DFT results

| Compound | Space group | Case | Method | Remark | Defect formation energy [eV] |
|---|---|---|---|---|---|
| As₃GaIr₄La₂ | P-4m2 | neutral iridium vacancy defect (site 3 of 3), 30 atoms per supercell, pure elements as reference | PBEsol | - | 0.76 |
| Al₃As₂B₃P₄ | P3m1 | neutral boron vacancy defect (next to 4 P), 48 atoms per supercell, pure elements as reference | PBEsol | doubtful | 1.64 |
| OSe₂VY | C2/m | neutral yttrium vacancy defect, 30 atoms per supercell, pure elements as reference | PBEsol | - | 5.13 |
| CoFe₆Ni₄Pt | Cm | neutral iron vacancy defect (site 6 of 6), 36 atoms per supercell, pure elements as reference | r²SCAN | - | 1.67 |
| WP2 | C2/m | neutral C interstitial, 36-atom cell, W-rich | HSE06 | doubtful: it includes the strain energy of another functional's geometry | 3.50 |
| Ge₃Si₈Sn₅ | P1 | neutral silicon vacancy defect (site 1 of 8), 32 atoms per supercell, pure elements as reference | r²SCAN | - | 2.09 |
| Pb₇Se₃SnTe₅ | P1 | neutral antisite selenium on the lead sublattice (site 5 of 7), 32 atoms per supercell, pure elements as reference | vdW-DF-cx | doubtful: it includes the strain energy of another functional's geometry | 2.08 |
| GeN₈Si₃Sn₂ | R3m | neutral tin vacancy defect (4-fold site), 28 atoms per supercell, pure elements as reference | LDA | doubtful: it includes the strain energy of another functional's geometry | 7.78 |
| Cu₃Ni₃S₈ | R-3m | neutral antisite copper on the nickel sublattice, 28 atoms per supercell, pure elements as reference | r²SCAN+rVV10 | - | 1.11 |
| Sc2Ir3Sn2 | R3m | neutral Sn-on-Ir antisite (site 2 of 3), 28-atom cell, from the pure elements | r²SCAN | - | 2.89 |
| AuBiSr | P6₃mc | neutral bismuth vacancy defect, 24 atoms per supercell, pure elements as reference | PBEsol | doubtful | 2.15 |
| CdHg2ZnTe4 | P-42m | neutral Zn-on-Hg antisite, 32-atom cell, from the pure elements | PBEsol | - | -0.45 |